Within ωB97X-D3(BJ), an intermediate of the gas-phase ligand exchange Ru(EtCp)2 + AlH3 → RuH(EtCp) + AlH2(EtCp) (total spin 0, having both the existing and the new bonds) is found to have a r(Al–C) for the bond made in the reaction of 2.00 Å and an Al-C Mayer bond order (bond formed by the reaction) of 1.08.